First-principles data

bilayer calcium ruthenate in Cmc2$_1$, (100) slab by DFT (r2SCAN) → surface energy per unit area 0.9 J/m2